First-principles data

tetragonal DyNbO4, niobium self-interstitial by r²SCAN with HSE06 band edges -> unpaired electrons (charge -1) 0.00
grossite CaAl4O7, lithium substituting for calcium by DD-RSH-CAM -> transition level above valence band (0/-1) 2.51 eV, transition level below conduction band (0/-1) 5.77 eV
La3ZnGaSe7 in P63, vacancy on the gallium sublattice by r²SCAN+rVV10 with HSE06 band edges (remark: further charges may be stable) -> unpaired electrons (charge +1) 0.00, unpaired electrons (charge -1) 0.00, unpaired electrons (charge -2) 1, unpaired electrons (charge -3) 0.00
LT-ZrMo2O8(110) slab, outermost layer O, subsurface O, O and Mo by r2SCAN -> surface energy 0.56 J/m2
BaP4Te2 in Pnma, nitrogen substituting for phosphorus, Wyckoff position 8d at (0.07, 0.01, 0.46), chemical potential limit that minimizes the defect formation energy by r²SCAN+rVV10 with HSE06 band edges (remark: further charges may be stable) -> formation energy with Fermi level at valence band top (charge +1) 1.66 eV, formation energy with Fermi level at valence band top (charge 0) 1.68 eV, formation energy with Fermi level at valence band top (charge -1) 3.15 eV, formation energy with Fermi level at valence band top (charge -2) 4.49 eV
hexagonal GaN, magnesium substituting for gallium by HSE06 (remark: shallow levels aren't counted) -> highest stable charge 0 e, lowest stable charge -1 e
SrMg2As2 in P-3m1, aluminum substituting for magnesium, growth conditions giving the lowest defect formation energy by r²SCAN+rVV10 with HSE06 band edges (remark: further charges may be stable) -> formation energy with Fermi level at valence band top (charge +1) -1.01 eV, formation energy with Fermi level at valence band top (charge 0) 0.91 eV
CuGa3As2Te2 in P-4m2, Cr on Cu's site, in the growth that favours it most by r²SCAN+rVV10 with HSE06 band edges -> formation energy with Fermi level in mid gap 1.17 eV
half-Heusler TiCoSb(100) slab, outermost layer a half layer of Co, subsurface TiSb by r2SCAN -> tensile surface stress averaged over directions 0.9 N/m
Ta6Mo5Mn(011) slab in Immm, outermost layer Ta, subsurface Mo, Ta, Mo and Ta by r2SCAN -> work function 3.74 eV
SrY2Si3O10 in P-1, vanadium substituting for yttrium, 2i site at (0.34, 0.24, 0.69) by HSE06 -> transition level above valence band (+2/+1) 0.70 eV, transition level below conduction band (+2/+1) 6.12 eV, transition level above valence band (+1/0) 2.05 eV, transition level below conduction band (+1/0) 4.77 eV, transition level above valence band (0/-1) 4.34 eV, transition level below conduction band (0/-1) 2.47 eV
perovskite LaTmO3, chlorine substituting for oxygen, Wyckoff 4c, x = 0.45, y = 0.25, z = 0.62, in the chemical potential limit that most favors the defect by r²SCAN with HSE06 band edges (remark: further charges may be stable) -> formation energy with Fermi level at valence band top (charge +1) -2.20 eV
C in Fd-3m, Br on C's site by DD-RSH-CAM -> emission width at 300 K (hole capture at charge 0) 0.54 eV
ThNBr in P4/nmm, niobium substituting for thorium, growth conditions giving the lowest defect formation energy by r²SCAN+rVV10 with HSE06 band edges -> formation energy with Fermi level in mid gap 1.50 eV
KIn3Cr2O8(OH)6(01-12) slab in R-3m, outermost layer O, subsurface 2 O, O and Cr, from the bulk band edges by r2SCAN -> electron affinity 5.07 eV
C6H2PO2F5 in P21, H vacancy, site 2a at 0.47 0.0 0.89, in the growth that favours it most by r²SCAN+rVV10 with HSE06 band edges -> formation energy with Fermi level at valence band top (charge +1) -0.75 eV, formation energy with Fermi level at valence band top (charge 0) 0.98 eV, formation energy with Fermi level at valence band top (charge -1) 3.70 eV
Ba2SeS in R-3m, barium self-interstitial by r²SCAN+rVV10 with HSE06 band edges (remark: further charges may be stable) -> transition level above valence band (+2/+1) 2.70 eV, transition level below conduction band (+2/+1) 0.20 eV
alpha-quartz SiO2 in P3221, C on O's site next to a vacancy of O by HSE06 (remark: C_O–v_O(+1) has rearranged away from the named sites) -> binding energy (positive if they attract) (C_O(+1) + v_O(0) → C_O–v_O(+1)) 3.03 eV
BaZn(CN2)2 in Pbca by r2SCAN -> energy above hull 0.0 meV/atom, cohesive energy 5.32 eV/atom, density 3.84 g/cm³
Ta6O13(TeO3)2 in P63/m, tantalum-on-tellurium antisite by r²SCAN+rVV10 with HSE06 band edges (remark: further charges may be stable) -> unpaired electrons (charge +1) 0.00, unpaired electrons (charge 0) 1
β-ZnP2 in P21/c, Si on P's site, site 4e at 0.08 0.74 0.89 by HSE06 -> zero phonon line (hole capture at charge -1) 0.91 eV, relaxation energy (hole capture at charge -1) 0.16 eV, mean phonon energy (hole capture at charge -1) 36 meV, lower bound on the Huang Rhys factor (hole capture at charge -1) 4.6, classical barrier to nonradiative capture (hole capture at charge -1) 0.85 eV, emission peak if radiative (hole capture at charge -1) 0.75 eV
Ta2Se3S in P-1 by r²SCAN+rVV10 -> layer thickness between outermost nuclei 3.31 Å, layer strain when freed 0.2 %, layer spacing in the crystal 6.37 Å, shortest contact between layers 3.65 Å
Li3BS3 in Pnma, magnesium substituting for lithium, Wyckoff 4c, x = 0.0, y = 0.25, z = 0.05, in the chemical potential limit that most favors the defect by r²SCAN with HSE06 band edges (remark: further charges may be stable) -> formation energy with Fermi level in mid gap 0.97 eV
awaruite (FeNi3), dilute solid solution of molybdenum by r2SCAN (remark: it replaces Fe) -> heat of solution at saturation 0.66 eV, change of volume 3.5 Å³ per solute atom, solute moment 0.2 μB